First-principles data

r2SCAN+U run on ScMnBi2O6 (No. 15) finished: volume = 13 Å³ per atom
G0W0 from r2SCAN run on TaZrC2 (No. 166) finished: lifetime of electrons at 2 eV by G0W0 = 10.5 fs, inelastic mean free path of electrons at 2 eV by G0W0 = 7.9 nm, inelastic mean free path of electrons at 5 eV by G0W0 = 1.3 nm, lifetime of holes at 2 eV by G0W0 = 16.9 fs, inelastic mean free path of holes at 2 eV by G0W0 = 12.5 nm
G0W0 from r2SCAN run on PdMo3 (No. 223) finished: lifetime of electrons at 2 eV by G0W0 = 7.3 fs, inelastic mean free path of electrons at 2 eV by G0W0 = 2.72 nm, inelastic mean free path of electrons at 5 eV by G0W0 = 1.0 nm, lifetime of holes at 2 eV by G0W0 = 5.6 fs, inelastic mean free path of holes at 2 eV by G0W0 = 1.9 nm
Boltzmann equation in r2SCAN run on ZnMgTeS (No. 156) finished: share of the lattice thermal conductivity that is tunnelling between modes at 300 K by the Boltzmann equation in r2SCAN = 0.37 %, ratio of the best direction's lattice thermal conductivity to the worst's at 300 K by the Boltzmann equation in r2SCAN = 1.72, lattice thermal conductivity in its worst direction at 300 K by the Boltzmann equation in r2SCAN = 10.24 W/(m K), mean width of the phonons, as a share of their frequency, at 300 K by the Boltzmann equation in r2SCAN = 0.96 %, mean lattice thermal conductivity in r2SCAN at 300 K = 15.2 W/(m K)